Formula & System & Method & Remark & Result \\
\hline
bare Si(001)-(2×1) surface, biaxial strain +3.0% & reaction S (adatom) + Si (top layer) → S (top layer) + Si (adatom) (an adatom's exchange into the top layer), 2.51 nm² slab cell & r2SCAN+rVV10 & not checked against measurements; a bare dimer is flat rather than buckled in some state; on this stretched face a flat dimer may be lower & E_rxn 1.35 eV; reaction energy to the product at the most stable site found 0.85 eV \\
the reaction Ru(C6H6)(chd)* + O* → Ru(cyclo[CCHCHCHCHCH])(chd)* + OH* on Ru(10-11) & chd: 1,3-cyclohexadiene & RPBE//rev-vdW-DF2 & this method puts whole depositions too far uphill; an adsorbate's ring lies on the surface, and has nearly left its metal & reaction energy with each species adsorbed separately -1.52 eV \\
reaction SiH3CH3* → SiH2CH3* + H* on Si-terminated MnP-type RhSi(011) (axes b < a < c) precovered with 4.4 PF3 per nm² & simulation cell of 1.58 nm² in the surface plane & optB88-vdW//rev-vdW-DF2 & not checked against measurements & reaction energy with each species adsorbed separately -0.32 eV \\
the reaction Hf(N(CH3)2)2(NH3)(Cp)* → Hf(N(CH3)2)2(Cp)* + NH3* on Hf/N-terminated HfN(100) & - & RPBE//rev-vdW-DF2 & this method puts whole depositions too far uphill & reaction energy with each species adsorbed separately -1.20 eV \\
reaction Mo((CH3)3CN)2* → Mo((CH3)3CN)* + (CH3)3CN* on Mo/Si-terminated tetragonal MoSi2(110) & - & rev-vdW-DF2 & this method puts whole depositions too far uphill & reaction energy with each species adsorbed separately 0.47 eV \\
HfF4(100) & ligand transfer F* + Al(CH3)3 → CH3* + AlF(CH3)2, which hands CH3 to a top Hf atom (originally bonded to 6 F; already with 1 CH3 in place of as many F), 1.52 nm² cell & r2SCAN+rVV10 & not checked against measurements; the product has a lower form & energy of the separated products relative to the separated reactants 0.79 eV; energy change on desorption of the gaseous product 2.19 eV \\
elementary step *SiHN(CH3)2 → *SiN(CH3)2 + *H over Sc/Si-terminated ScSi(010) (lattice parameters ordered c < a < b) & - & optB88-vdW//rev-vdW-DF2 & not checked against measurements & reaction energy with each species adsorbed separately -0.17 eV \\
scission of surface-bound CCHCHCC into surface-bound CHCHCC and a carbon adatom on the Al/Ru termination of RuAl(110) & - & optB88-vdW//rev-vdW-DF2 & not checked against measurements & reaction energy with each species adsorbed separately 0.26 eV \\